Relaxed structures from a DFT study of these cases:
- a Ga vacancy with added 2 H near the interface of Si3N4 on the polar faces of Al0.25Ga0.75N
- a Ga vacancy near the interface of Si3N4 on the polar faces of Al0.25Ga0.75N

They can include metastable forms and reference structures, such as a clean host or a free molecule. Learned potentials proposed many of the starting structures, and made any amorphous part.

A periodic cell (Al20Ga54H23N146Si50, charge -1), relaxed in r2SCAN:
293
Lattice="11.4786 0 0 -0.4415 11.4701 0 -0.3003 -0.2072 23.7841" pbc="T T T"
H 7.266 10.331 0.011
N 10.197 1.201 0.468
N 0.043 6.63 0.535
N 9.174 4.407 0.674
N 6.989 1.981 0.772
N 3.832 2.716 0.829
N 0.751 3.522 0.832
N 6.091 5.027 0.762
N 2.127 8.899 0.823
N 10.562 9.682 0.806
N 4.304 11.081 0.772
N 1.637 0.417 0.923
N 3.105 5.805 0.924
N 8.304 7.371 0.91
N 5.243 8.043 0.895
N 7.467 10.427 0.996
Ga 8.739 2.498 1.239
Al 0.407 1.678 1.346
Ga 10.141 7.859 1.324
Al 9.25 10.969 1.305
Ga 6.534 0.281 1.422
Ga 3.357 0.894 1.433
Ga 5.688 3.188 1.395
Ga 10.952 4.87 1.393
Ga 7.836 5.572 1.438
Al 4.763 6.27 1.442
Ga 1.797 7.049 1.362
Al 0.842 10.19 1.399
Ga 2.581 4.101 1.451
Ga 6.985 8.635 1.529
Ga 3.902 9.332 1.487
N 8.788 2.517 3.243
N 9.229 10.939 3.22
N 0.36 1.756 3.255
N 5.662 3.322 3.35
N 10.966 4.842 3.3
N 10.105 7.841 3.28
N 0.865 10.077 3.303
N 6.525 0.21 3.364
N 3.492 0.956 3.372
N 2.578 4.059 3.395
N 7.824 5.546 3.357
N 4.825 6.331 3.361
N 1.742 7.112 3.351
N 6.946 8.616 3.434
N 3.899 9.323 3.407
Ga 1.685 0.445 3.921
Ga 10.101 1.247 3.931
Ga 6.997 2.015 3.933
Ga 9.203 4.288 3.947
Al 3.044 5.831 3.924
Ga 10.556 9.652 3.922
Ga 3.902 2.753 3.988
Ga 0.809 3.515 3.962
Al 6.087 5.058 3.97
Ga -0.023 6.604 3.973
Ga 8.328 7.344 3.96
Al 5.215 8.082 4.009
Al 2.138 8.857 3.991
Ga 7.454 10.436 3.961
Ga 4.34 11.145 4.036
N 3.004 5.844 5.843
N 1.692 0.468 5.871
N 10.099 1.235 5.877
N 6.988 1.96 5.899
N 3.897 2.751 5.925
N 0.78 3.544 5.912
N 9.255 4.303 5.893
N 6.108 5.045 5.853
N -0.019 6.548 5.915
N 8.33 7.358 5.889
N 5.196 8.134 5.885
N 2.172 8.844 5.875
N 10.541 9.65 5.868
N 7.422 10.46 5.908
N 4.367 11.131 5.981
Al 6.545 0.214 6.534
Ga 8.764 2.502 6.512
Ga 5.668 3.261 6.537
Ga 2.574 4.054 6.525
Al 10.99 4.799 6.517
Ga 7.874 5.56 6.494
Ga 4.777 6.326 6.519
Al 1.728 7.102 6.489
Ga 10.12 7.862 6.467
Ga 6.979 8.647 6.502
Al 3.886 9.365 6.534
Ga 9.221 10.918 6.506
Ga 3.442 0.963 6.577
Ga 0.392 1.733 6.558
Ga 0.846 10.149 6.602
N 6.539 0.221 8.434
N 8.755 2.517 8.45
N 10.999 4.78 8.411
N 7.829 5.56 8.428
N 1.735 7.099 8.375
N 10.087 7.776 8.39
N 6.956 8.631 8.444
N 3.941 9.326 8.416
N 9.152 10.994 8.448
N 3.43 1.027 8.531
N 0.423 1.707 8.524
N 5.638 3.295 8.491
N 2.62 4.019 8.483
N 4.837 6.323 8.475
N 0.92 10.217 8.478
H 10.415 8.676 8.75
H 9.909 10.422 8.833
Ga 9.204 4.32 9.032
Ga -0.002 6.573 9.036
Ga 8.299 7.358 9.032
Al 5.224 8.102 9.036
Ga 10.101 1.278 9.125
Ga 6.982 2.003 9.096
Al 3.903 2.767 9.107
Ga 0.854 3.513 9.133
Al 6.112 5.04 9.052
Ga 3.027 5.832 9.092
Ga 2.106 8.904 9.111
Ga 7.413 10.41 9.104
Ga 4.295 11.136 9.06
Al 1.704 0.409 9.165
N 6.139 5.022 10.943
N -0.02 6.67 10.95
N 8.362 7.407 10.931
N 5.22 8.103 10.923
N 3.913 2.789 11.008
N 9.196 4.326 10.955
N 2.967 5.861 11.04
N 4.272 11.063 11.007
N 1.711 0.488 11.108
N 10.074 1.324 11.056
N 7.042 1.993 11.066
N 0.821 3.518 11.128
N 2.178 8.828 11.09
N 7.445 10.428 11.051
Ga 10.968 4.894 11.526
N 10.565 9.819 11.451
Ga 6.477 0.172 11.592
Al 8.79 2.588 11.588
Ga 5.681 3.252 11.634
Ga 7.874 5.644 11.586
Ga 4.788 6.289 11.557
Ga 10.122 7.997 11.614
Ga 6.997 8.615 11.575
Al 3.921 9.28 11.605
Ga 3.491 0.986 11.694
Al 0.362 1.722 11.653
Al 1.668 7.102 11.677
Ga 2.603 4.077 11.78
Ga 9.178 11.025 11.766
Ga 0.903 10.14 11.863
H 0.233 1.56 13.234
H 3.853 1.18 13.303
N 6.086 -0.013 13.419
N 8.928 2.948 13.398
N 10.795 5.189 13.457
N 8.058 5.761 13.505
N 5 6.115 13.456
N 9.985 7.774 13.516
N 6.983 8.277 13.459
N 1.395 7.157 13.557
N 4.064 8.69 13.564
N 5.57 3.161 13.715
N 2.946 4.275 13.661
N 8.992 0.029 13.836
N 1.62 9.845 13.849
H -0.019 4.514 13.864
Si 9.143 4.565 13.937
H 6.541 3.397 13.953
Si 8.396 7.403 14.012
Si 5.488 7.622 14.044
H 4.265 9.628 13.95
Si -0.213 6.832 14.12
Si 4.553 4.659 14.206
H 0.437 2.65 14.299
Si 2.386 8.351 14.323
H 9.299 10.987 14.348
Si 5.538 1.331 14.405
Si 6.937 11.203 14.498
Si 8.804 1.727 14.58
N 0.548 3.381 15.019
N 7.208 1.402 15.142
Si 2.168 3.895 15.122
Si 0.899 10.6 15.118
N 1.509 0.807 15.383
N 10.668 10.639 15.542
N 9.202 4.329 15.609
N 3.365 2.73 15.709
N 8.459 7.851 15.725
N 4.632 0.446 15.772
N 10.072 1.839 15.784
N 5.685 7.652 15.761
N 6.576 10.179 15.795
N 4.706 4.831 15.943
N -0.38 6.786 15.88
Si 10.609 3.456 16.032
N 2.804 8.039 16.022
Si -0.119 0.804 16.131
Si 3.008 1.17 16.147
H 9.051 5.128 16.209
N 1.949 5.247 16.256
Si 7.031 8.59 16.294
Si 9.806 7.583 16.75
Si 4.536 3.338 16.834
Si 4.369 7.926 16.754
N 1.285 10.033 16.773
Si 5.254 10.861 16.775
H 6.401 2.044 16.902
Si 0.499 5.748 17.01
Si 3.445 5.391 17.053
Si -0.367 10.2 17.159
N 4.244 9.57 17.402
N 11.069 4.205 17.477
Si 2.507 9.161 17.456
N 5.693 2.357 17.576
H 6.809 6.045 17.694
N 2.584 1.351 17.797
N 10.301 8.914 17.801
N -0.157 0.318 17.866
N 9.398 6.435 17.948
N 6.854 0.119 18.033
N 4.059 6.694 17.958
N 7.081 8.765 18.011
N 3.496 4.001 18.056
H 2.011 0.622 18.193
H 8.755 2.136 18.48
N 0.607 6.74 18.452
Si 7.927 5.992 18.649
Si 7.369 10.357 18.735
Si 2.664 2.734 18.792
Si 10.058 3.884 18.911
Si 5.921 1.276 19.003
N 9.632 2.204 18.992
N 8.351 4.427 19.197
Si 10.566 6.51 19.229
N 2.108 8.843 19.199
Si 10.355 0.683 19.278
N 8.974 10.667 19.37
Si 10.109 9.294 19.5
Si 6.498 8.124 19.572
Si 4.272 6.276 19.677
N 4.976 -0.058 19.811
N 1.286 3.027 19.82
Si 1.605 7.264 19.8
N 10.922 4.976 19.94
N 3.793 2.31 19.992
N 5.424 4.904 20.021
N 2.564 5.856 20.136
N 7.496 6.862 20.104
N 4.892 7.922 20.131
N 6.392 2.478 20.227
N 9.902 7.769 20.178
N 6.635 9.754 20.175
Si 7.106 4.044 20.292
N 2.138 0.316 20.369
Si 1.716 10.061 20.437
Si 1.119 4.652 20.469
N -0.03 9.886 20.459
Si 3.77 0.746 20.65
Si 4.889 3.372 20.61
Si 4.78 9.739 20.656
Si 1.123 1.595 20.907
N 10.984 0.934 21
H -0.389 10.702 20.971
Si 8.693 7.373 21.323
N 0.706 7.368 21.422
H 0.166 8.233 21.38
N 3.137 9.877 21.533
Si 7.259 10.094 21.771
N 8.364 0.284 22.014
N 7.347 4.319 22.032
N 0.772 4.829 22.183
N 9.544 6.029 22.217
N 8.205 8.747 22.176
N 4.071 0.943 22.329
N 4.507 3.649 22.268
N 5.53 10.15 22.262
H 7.562 0.825 22.36
Si 9.805 1.257 22.372
N 1.666 2.298 22.391
N 10.106 3.037 22.374
H 5.475 6.141 22.391
Si -0.164 6.242 22.502
Si 8.956 4.404 22.685
Si 5.764 4.751 22.794
Si 4.048 10.83 22.809
Si 3.421 2.414 22.894
Si 0.369 3.35 22.894
H 1.906 8.672 23.586
H 10.206 9.451 23.566
H 7.947 7.322 23.683
H 4.969 7.893 23.659

A periodic cell (Al20Ga54H23N146Si50, net moment 1 μB), relaxed in r2SCAN:
293
Lattice="11.4786 0 0 -0.4415 11.4701 0 -0.3003 -0.2072 23.7841" pbc="T T T"
H 7.259 10.328 0.013
N 10.195 1.201 0.469
N 0.04 6.63 0.536
N 9.172 4.407 0.674
N 6.986 1.98 0.774
N 3.83 2.714 0.832
N 0.749 3.52 0.833
N 6.088 5.026 0.764
N 2.124 8.897 0.827
N 10.559 9.68 0.809
N 4.301 11.08 0.773
N 1.634 0.415 0.926
N 3.101 5.802 0.932
N 8.3 7.369 0.911
N 5.238 8.041 0.898
N 7.463 10.425 0.997
Ga 8.737 2.497 1.236
Al 0.405 1.676 1.346
Ga 10.138 7.857 1.323
Al 9.246 10.967 1.304
Ga 6.53 0.28 1.421
Ga 3.354 0.892 1.434
Ga 5.685 3.187 1.395
Ga 10.95 4.868 1.392
Ga 7.833 5.57 1.438
Al 4.76 6.269 1.443
Ga 1.793 7.048 1.363
Al 0.838 10.187 1.4
Ga 2.578 4.097 1.452
Ga 6.98 8.633 1.527
Ga 3.897 9.331 1.489
N 8.784 2.513 3.244
N 9.224 10.935 3.222
N 0.357 1.749 3.259
N 10.963 4.836 3.301
N 10.1 7.836 3.283
N 0.858 10.073 3.308
N 6.52 0.206 3.366
N 3.485 0.95 3.378
N 5.657 3.317 3.352
N 2.575 4.054 3.398
N 7.82 5.54 3.359
N 4.822 6.327 3.364
N 1.738 7.109 3.357
N 6.94 8.612 3.435
N 3.893 9.319 3.412
Ga 1.679 0.437 3.923
Ga 10.097 1.243 3.927
Ga 6.993 2.01 3.929
Ga 9.2 4.282 3.942
Al 3.041 5.826 3.92
Ga 10.55 9.647 3.919
Ga 3.898 2.747 3.986
Ga 0.805 3.509 3.959
Al 6.082 5.052 3.967
Ga -0.027 6.598 3.969
Ga 8.322 7.338 3.954
Al 5.209 8.078 4.007
Al 2.132 8.855 3.993
Ga 7.448 10.432 3.954
Ga 4.336 11.141 4.035
N 3 5.837 5.844
N 1.685 0.452 5.883
N 10.095 1.229 5.879
N 6.985 1.953 5.901
N 3.892 2.742 5.928
N 0.777 3.532 5.914
N 9.251 4.295 5.894
N 6.102 5.036 5.853
N -0.022 6.539 5.916
N 8.321 7.35 5.889
N 5.188 8.128 5.888
N 2.16 8.843 5.885
N 10.53 9.64 5.872
N 7.414 10.454 5.907
N 4.362 11.125 5.986
Al 6.54 0.208 6.529
Ga 8.759 2.495 6.507
Ga 5.663 3.253 6.531
Ga 2.57 4.046 6.519
Al 10.987 4.788 6.509
Ga 7.869 5.549 6.483
Ga 4.773 6.318 6.511
Al 1.725 7.095 6.483
Ga 10.112 7.847 6.452
Ga 6.972 8.643 6.491
Al 3.88 9.36 6.53
Ga 9.209 10.914 6.492
Ga 3.437 0.954 6.573
Ga 0.387 1.725 6.557
Ga 0.826 10.137 6.609
N 6.539 0.212 8.437
N 10.999 4.765 8.409
N 7.826 5.548 8.424
N 1.737 7.092 8.375
N 10.086 7.761 8.386
N 6.949 8.628 8.442
N 3.928 9.32 8.418
N 9.152 10.983 8.446
N 3.419 1.009 8.536
N 0.418 1.693 8.534
N 8.754 2.507 8.453
N 5.632 3.283 8.491
N 2.616 4.009 8.482
N 4.835 6.314 8.473
N 0.874 10.194 8.509
H 10.427 8.669 8.709
H 9.931 10.409 8.775
Ga 9.203 4.312 9.021
Al 6.108 5.029 9.044
Ga 0.002 6.555 9.009
Ga 8.288 7.348 9.002
Al 5.218 8.092 9.024
Ga 10.096 1.268 9.119
Ga 6.978 1.997 9.09
Al 3.898 2.755 9.101
Ga 0.855 3.5 9.127
Ga 3.029 5.82 9.085
Ga 2.103 8.894 9.109
Ga 7.414 10.403 9.099
Ga 4.295 11.129 9.056
Al 1.698 0.397 9.167
N 9.203 4.324 10.949
N 6.14 5.013 10.941
N -0.006 6.656 10.933
N 8.357 7.4 10.908
N 5.224 8.092 10.914
N 3.91 2.778 11.004
N 2.971 5.852 11.037
N 4.27 11.055 11.006
N 1.698 0.457 11.119
N 10.071 1.298 11.064
N 7.044 1.988 11.065
N 0.824 3.5 11.132
N 2.182 8.823 11.098
N 7.45 10.423 11.059
Ga 10.978 4.873 11.521
Ga 6.466 0.174 11.589
Al 8.788 2.592 11.581
Ga 5.677 3.242 11.631
Ga 7.871 5.632 11.575
Ga 4.791 6.281 11.554
Ga 10.11 7.896 11.568
Ga 6.99 8.609 11.563
Al 3.935 9.27 11.598
Ga 3.492 0.982 11.699
Al 0.361 1.709 11.662
Al 1.682 7.091 11.673
N 10.561 9.789 11.697
Ga 2.609 4.068 11.781
Ga 9.1 11.078 11.861
Ga 1.005 10.145 11.953
H 0.217 1.528 13.239
H 3.805 1.161 13.295
N 6.094 0.011 13.421
N 8.938 2.961 13.389
N 10.806 5.213 13.45
N 6.984 8.293 13.447
N 8.09 5.791 13.492
N 5.016 6.117 13.453
N 1.404 7.173 13.55
N 9.998 7.807 13.474
N 4.073 8.696 13.559
N 5.573 3.16 13.718
N 2.951 4.288 13.658
N 9.008 0.028 13.838
H 6.544 3.4 13.948
H -0.007 4.543 13.87
Si 9.157 4.58 13.933
H 4.277 9.634 13.946
N 1.632 9.855 13.861
Si 8.393 7.433 14.006
Si 5.495 7.626 14.044
Si -0.193 6.848 14.118
Si 4.556 4.666 14.209
H 0.442 2.657 14.294
Si 2.407 8.352 14.33
Si 5.559 1.349 14.425
H 9.312 11.001 14.382
Si 6.94 11.213 14.504
Si 8.815 1.753 14.586
N 0.55 3.396 15.003
N 7.229 1.412 15.147
Si 2.173 3.905 15.12
Si 0.907 10.614 15.133
N 1.518 0.819 15.384
N 10.675 10.65 15.539
N 9.207 4.335 15.6
N 3.371 2.743 15.705
N 8.472 7.88 15.708
N 4.644 0.462 15.771
N 10.085 1.849 15.778
N 5.695 7.663 15.757
N 6.583 10.19 15.794
N 4.708 4.843 15.943
N -0.38 6.804 15.867
Si 10.618 3.467 16.029
N 2.814 8.047 16.017
Si -0.11 0.815 16.139
Si 3.018 1.185 16.149
H 9.044 5.125 16.211
N 1.949 5.261 16.246
Si 7.038 8.603 16.297
Si 4.539 3.352 16.838
Si 9.808 7.597 16.751
Si 4.379 7.933 16.756
N 1.288 10.033 16.77
Si 5.261 10.872 16.784
H 6.415 2.066 16.918
Si 0.501 5.759 17.007
Si 3.444 5.402 17.053
Si -0.365 10.208 17.163
N 4.247 9.579 17.395
N 11.073 4.218 17.47
Si 2.512 9.167 17.463
N 5.694 2.37 17.58
H 6.812 6.051 17.687
N 2.59 1.361 17.794
N 10.3 8.923 17.799
N -0.151 0.325 17.865
N 9.398 6.442 17.938
N 6.853 0.129 18.034
N 4.06 6.704 17.956
N 7.087 8.774 18.009
N 3.491 4.011 18.053
H 2.032 0.625 18.2
N 0.606 6.753 18.443
H 8.742 2.146 18.509
Si 7.927 5.998 18.645
Si 7.371 10.367 18.738
Si 2.668 2.742 18.795
Si 10.06 3.892 18.91
Si 5.916 1.284 19.01
N 9.639 2.212 18.983
N 8.353 4.434 19.193
Si 10.567 6.517 19.225
N 2.109 8.85 19.197
Si 10.357 0.691 19.282
N 8.976 10.676 19.365
Si 10.108 9.301 19.503
Si 6.501 8.13 19.574
Si 4.274 6.282 19.679
N 4.976 -0.056 19.81
N 1.291 3.032 19.821
Si 1.605 7.271 19.8
N 10.927 4.984 19.933
N 3.805 2.312 19.983
N 5.424 4.908 20.019
N 2.564 5.862 20.131
N 7.498 6.866 20.099
N 4.893 7.928 20.128
N 6.398 2.484 20.23
N 9.899 7.774 20.172
N 6.637 9.759 20.174
Si 7.108 4.052 20.293
N 2.14 0.322 20.364
Si 1.717 10.067 20.439
Si 1.122 4.657 20.47
N -0.029 9.892 20.456
Si 4.892 3.376 20.613
Si 3.772 0.749 20.65
Si 4.78 9.743 20.658
Si 1.125 1.6 20.908
N 10.985 0.939 20.998
H -0.388 10.708 20.97
Si 8.693 7.376 21.323
N 0.704 7.371 21.418
H 0.164 8.236 21.377
N 3.137 9.881 21.532
Si 7.259 10.099 21.773
N 8.364 0.288 22.011
N 7.346 4.326 22.032
N 0.772 4.832 22.182
N 9.545 6.032 22.215
N 8.206 8.751 22.174
H 7.561 0.832 22.349
N 4.071 0.946 22.329
N 4.506 3.652 22.268
N 5.529 10.153 22.262
Si 9.804 1.26 22.374
N 1.667 2.3 22.392
N 10.106 3.039 22.374
H 5.472 6.145 22.394
Si -0.164 6.244 22.502
Si 8.956 4.407 22.686
Si 5.763 4.754 22.797
Si 4.047 10.832 22.81
Si 3.421 2.416 22.896
Si 0.369 3.352 22.895
H 1.902 8.671 23.589
H 10.203 9.448 23.569
H 7.944 7.317 23.684
H 4.963 7.891 23.662

A periodic cell (Al20Ga54H23N146Si50, net moment 1 μB), relaxed in r2SCAN:
293
Lattice="11.4786 0 0 -0.4415 11.4701 0 -0.3003 -0.2072 23.7841" pbc="T T T"
H 7.26 10.323 0.01
N 10.197 1.199 0.467
N 0.041 6.629 0.536
N 9.174 4.405 0.675
N 6.99 1.978 0.772
N 3.832 2.714 0.832
N 0.75 3.52 0.834
N 6.089 5.024 0.765
N 2.126 8.896 0.829
N 10.562 9.678 0.808
N 4.304 11.08 0.773
N 1.636 0.415 0.934
N 3.102 5.801 0.934
N 8.301 7.367 0.91
N 5.24 8.039 0.897
N 7.466 10.422 0.994
Ga 8.74 2.494 1.24
Al 0.405 1.676 1.347
Ga 10.138 7.856 1.322
Al 9.248 10.965 1.302
Ga 6.537 0.278 1.422
Ga 3.359 0.892 1.432
Ga 5.69 3.184 1.395
Ga 10.95 4.867 1.394
Ga 7.834 5.567 1.439
Al 4.762 6.267 1.443
Ga 1.794 7.046 1.363
Al 0.839 10.186 1.402
Ga 2.579 4.095 1.453
Ga 6.983 8.632 1.528
Ga 3.902 9.33 1.486
N 8.79 2.506 3.245
N 9.227 10.932 3.217
N 0.357 1.75 3.26
N 10.963 4.836 3.304
N 10.1 7.835 3.281
N 0.861 10.072 3.312
N 6.528 0.202 3.365
N 3.493 0.95 3.377
N 5.662 3.313 3.352
N 2.575 4.052 3.4
N 7.822 5.535 3.359
N 4.823 6.324 3.365
N 1.738 7.107 3.358
N 6.943 8.61 3.434
N 3.897 9.318 3.41
Ga 1.685 0.445 3.908
Ga 10.098 1.232 3.941
Ga 6.999 2.006 3.934
Ga 9.201 4.276 3.947
Al 3.042 5.824 3.92
Ga 10.543 9.647 3.917
Ga 3.903 2.749 3.984
Ga 0.804 3.509 3.962
Al 6.084 5.049 3.967
Ga -0.029 6.599 3.971
Ga 8.32 7.334 3.953
Al 5.215 8.075 4.006
Al 2.139 8.851 3.981
Ga 7.458 10.429 3.966
Ga 4.346 11.14 4.03
N 2.997 5.839 5.846
N 1.697 0.459 5.878
N 10.102 1.214 5.885
N 6.991 1.948 5.903
N 3.896 2.745 5.926
N 0.776 3.533 5.917
N 9.252 4.288 5.896
N 6.1 5.033 5.851
N -0.025 6.542 5.92
N 8.316 7.343 5.884
N 5.187 8.124 5.886
N 2.167 8.846 5.883
N 10.537 9.636 5.869
N 7.423 10.445 5.907
N 4.37 11.124 5.983
Al 6.556 0.2 6.538
Ga 8.771 2.478 6.522
Ga 5.672 3.248 6.531
Ga 2.569 4.045 6.518
Al 10.982 4.789 6.512
Ga 7.868 5.541 6.483
Ga 4.774 6.315 6.512
Al 1.72 7.093 6.479
Ga 10.101 7.848 6.452
Ga 6.975 8.643 6.496
Al 3.892 9.362 6.519
Ga 0.831 10.141 6.501
Ga 3.455 0.959 6.559
Ga 0.38 1.726 6.559
Ga 9.214 10.901 6.593
N 6.534 0.204 8.441
N 10.992 4.789 8.411
N 7.812 5.528 8.421
N 1.723 7.103 8.375
N 10.046 7.775 8.385
N 6.934 8.624 8.442
N 3.912 9.329 8.414
N 3.429 1.007 8.526
N 0.419 1.697 8.534
N 8.769 2.494 8.463
N 5.631 3.277 8.49
N 2.609 4.008 8.482
N 4.824 6.315 8.474
N 0.931 10.225 8.476
N 9.213 10.896 8.488
H 10.136 8.747 8.698
H -0.031 10.057 8.786
Ga 9.198 4.296 9.021
Al 6.098 5.022 9.044
Ga -0.027 6.588 9.015
Ga 8.254 7.327 8.995
Al 5.218 8.095 9.023
Ga 10.087 1.154 9.109
Ga 6.991 1.985 9.084
Al 3.902 2.759 9.097
Ga 0.836 3.51 9.125
Ga 3.02 5.814 9.085
Ga 2.159 8.851 9.127
Ga 7.49 10.411 9.082
Ga 4.319 11.136 9.063
Al 1.732 0.487 9.178
N 9.198 4.325 10.95
N 6.13 5.011 10.941
N -0.015 6.663 10.936
N 8.345 7.396 10.904
N 5.212 8.094 10.913
N 3.902 2.776 11
N 2.962 5.854 11.036
N 4.264 11.056 11.01
N 1.688 0.456 11.103
N 10.069 1.295 11.066
N 7.041 1.988 11.064
N 0.817 3.504 11.13
N 2.174 8.827 11.095
N 7.439 10.422 11.063
Ga 10.969 4.876 11.518
Ga 6.468 0.174 11.589
Al 8.789 2.586 11.573
Ga 5.674 3.236 11.625
Ga 7.864 5.629 11.575
Ga 4.784 6.281 11.553
Ga 10.094 7.898 11.566
Ga 6.985 8.614 11.556
Al 3.936 9.276 11.607
Ga 3.486 0.982 11.709
Al 0.347 1.712 11.656
Al 1.673 7.089 11.677
N 10.562 9.786 11.699
Ga 2.602 4.067 11.78
Ga 9.096 11.072 11.838
Ga 0.998 10.151 11.967
H 0.242 1.528 13.237
H 3.731 1.144 13.292
N 6.09 0.029 13.426
N 8.938 2.959 13.386
N 10.803 5.215 13.448
N 6.979 8.291 13.445
N 8.085 5.788 13.493
N 5.011 6.118 13.452
N 9.991 7.807 13.473
N 1.4 7.178 13.55
N 4.069 8.699 13.56
N 5.57 3.157 13.722
N 2.949 4.29 13.656
N 9.007 0.028 13.837
H 6.543 3.403 13.94
H -0.009 4.545 13.867
Si 9.154 4.578 13.931
N 1.631 9.857 13.861
Si 8.387 7.432 14.004
Si 5.493 7.626 14.043
H 4.273 9.635 13.95
Si -0.2 6.849 14.117
Si 4.554 4.667 14.21
H 0.443 2.66 14.292
Si 2.404 8.352 14.332
Si 5.585 1.361 14.447
H 9.31 10.998 14.376
Si 6.942 11.213 14.501
Si 8.823 1.749 14.582
N 0.55 3.4 15.001
Si 2.172 3.908 15.119
Si 0.908 10.617 15.135
N 7.241 1.414 15.157
N 1.52 0.82 15.387
N 10.676 10.652 15.539
N 9.207 4.336 15.599
N 3.371 2.748 15.706
N 8.469 7.88 15.707
N 4.65 0.472 15.775
N 10.089 1.85 15.777
N 5.693 7.664 15.756
N 6.581 10.191 15.792
N 4.707 4.847 15.943
N -0.382 6.806 15.866
Si 10.618 3.469 16.028
N 2.812 8.048 16.018
Si -0.108 0.817 16.141
Si 3.02 1.19 16.149
H 9.044 5.126 16.208
N 1.948 5.264 16.245
Si 7.036 8.604 16.296
Si 9.806 7.598 16.75
Si 4.539 3.356 16.84
Si 4.378 7.935 16.756
N 1.288 10.033 16.771
Si 5.262 10.875 16.785
H 6.421 2.077 16.925
Si 0.5 5.761 17.006
Si 3.442 5.405 17.053
Si -0.366 10.208 17.163
N 4.246 9.581 17.394
N 11.074 4.22 17.469
Si 2.512 9.169 17.465
N 5.695 2.377 17.583
H 6.811 6.052 17.687
N 2.592 1.363 17.795
N 10.298 8.925 17.798
N -0.15 0.326 17.866
N 9.398 6.443 17.937
N 6.853 0.131 18.034
N 4.059 6.707 17.956
N 7.085 8.775 18.008
N 3.49 4.015 18.053
H 2.032 0.627 18.198
N 0.606 6.755 18.442
H 8.744 2.146 18.507
Si 7.927 5.998 18.645
Si 7.371 10.368 18.738
Si 2.668 2.744 18.795
Si 10.061 3.893 18.909
Si 5.916 1.287 19.011
N 9.64 2.213 18.983
N 8.354 4.435 19.193
Si 10.567 6.518 19.224
N 2.109 8.851 19.198
Si 10.358 0.692 19.282
N 8.976 10.677 19.365
Si 10.108 9.302 19.503
Si 6.501 8.132 19.573
Si 4.274 6.283 19.678
N 4.977 -0.055 19.81
N 1.292 3.033 19.822
Si 1.604 7.271 19.8
N 10.928 4.985 19.932
N 3.807 2.313 19.983
N 5.424 4.91 20.019
N 2.564 5.864 20.131
N 7.498 6.867 20.099
N 4.894 7.929 20.128
N 6.399 2.485 20.232
N 9.9 7.774 20.172
N 6.638 9.76 20.173
Si 7.109 4.053 20.294
N 2.14 0.323 20.364
Si 1.717 10.068 20.44
Si 1.123 4.658 20.471
N -0.029 9.893 20.456
Si 4.893 3.378 20.613
Si 3.772 0.75 20.65
Si 4.781 9.743 20.658
Si 1.125 1.601 20.908
N 10.986 0.939 20.998
H -0.388 10.709 20.97
Si 8.694 7.377 21.323
N 0.704 7.372 21.418
H 0.164 8.237 21.378
N 3.137 9.882 21.532
Si 7.261 10.1 21.772
N 8.365 0.289 22.011
N 7.347 4.327 22.033
N 0.773 4.832 22.183
N 9.545 6.032 22.215
N 8.207 8.752 22.173
N 4.072 0.947 22.329
N 4.506 3.653 22.269
N 5.53 10.154 22.261
H 7.562 0.832 22.352
Si 9.805 1.26 22.374
N 1.667 2.3 22.393
N 10.108 3.04 22.374
H 5.472 6.145 22.395
Si -0.164 6.244 22.502
Si 8.957 4.407 22.686
Si 5.764 4.754 22.797
Si 4.049 10.833 22.81
Si 3.422 2.417 22.897
Si 0.369 3.352 22.895
H 1.902 8.67 23.592
H 10.209 9.447 23.568
H 7.944 7.313 23.683
H 4.966 7.888 23.66
